compound; symmetry; case; functional; calculated electronic band gap [eV]
Cd2HgMgS4; I-42m; (001) biaxial strain, ε = -1%; HSE06; 2.2